Calculated properties

When neutral $\mathrm{V_{Ba}}$ in barium pentatitanate (BaTi$_{5}$O$_{11}$) [P2$_{1}$/c, monoclinic] (68-atom cell) is calculated with MS1, the largest spin moment on one atom is 0.667 μB.

We ran r²SCAN on $\mathrm{Sc_{Zr}}$ in zirconium monosulfide (ZrS) [P4/nmm, tetragonal] (1 in 16) and found that its substitution energy is -0.77 eV.

When neutral $\mathrm{V_{Cl}}$ in HgMnRb$_{2}$Cl$_{6}$ [R$\bar{3}$, rhombohedral] (30-atom cell) is calculated with TASK (remark: not the ground state), the net spin moment of the cell is 13.99 μB and the largest spin moment on one atom is 4.573 μB.

When a neutral S interstitial in Cs2Ni3S4 [Fmmm] (36-atom cell) is calculated with HSE, the largest shift of a host atom is 0.396 Å.